DFT results

Compound  Symmetry  Method  Result  observed
BaNiS2  P4/nmm  r2SCAN  density 4.82 g/cm³; cohesive energy 4.58 eV/atom; states at Fermi level 0.299 per eV per atom  density = 4.93 g/cm³ (tetragonal, single crystal, from cell volume, X-ray)
monoclinic MoVSr2O6  P2_1/c, #14  r²SCAN+U  density 5.71 g/cm³; energy above competing phases 8 meV/atom  -
monoclinic ZnNi11  C2/m, #12  r2SCAN  density 9.22 g/cm³; energy above competing phases 9 meV/atom; cohesive energy 4.42 eV/atom; states at Fermi level 1.04 per eV per atom  -
monoclinic CdLu6K4O12  P2/m, #10  HSE06  density 7.19 g/cm³; energy above competing phases 46 meV/atom  -
ICl3  P-1  r²SCAN+D4  density 3.17 g/cm³; energy above competing phases -76 meV/atom  density = 3.202 g/cm³ (269 K)
cubic IrZrP  F-43m, #216  r2SCAN  density 9.61 g/cm³; energy above competing phases 182 meV/atom; cohesive energy 6.48 eV/atom  -
TmTaIr6  P4/mmm  r2SCAN  density 20.31 g/cm³; energy above competing phases 41 meV/atom; states at Fermi level 0.70 per eV per atom  -
layered alpha-AlLiO2  -  r2SCAN  density 3.42 g/cm³; energy above competing phases -83 meV/atom; cohesive energy 5.68 eV/atom  density = 3.41 g/cm³ (α)
orthorhombic HgYCsF6  Pmmm, #47  r2SCAN  density 4.42 g/cm³; energy above competing phases 137 meV/atom; cohesive energy 4.26 eV/atom  -
cubic PbTi3  Pm-3m, #221  PBE  density 7.78 g/cm³; energy above competing phases 39 meV/atom; cohesive energy 4.72 eV/atom; states at Fermi level 1.38 per eV per atom  -
hexagonal Ga2Mn6ScGe4  P6/mmm, #191  PBE  density 7.24 g/cm³; energy above competing phases 20 meV/atom; cohesive energy 3.93 eV/atom; states at Fermi level 0.71 per eV per atom  -
cubic MnO2  Pa-3, #205  r²SCAN+U  density 5.61 g/cm³  MnO2 (pyrolusite, P42/mnm): density = 5.233 g/cm³ (298 K, X-ray cell volume)